Computed values

Calculations on orthorhombic MgHg3STe3 in Pmm2 with DFT (LDA) yield a theoretical electronic band gap of 0.0 eV.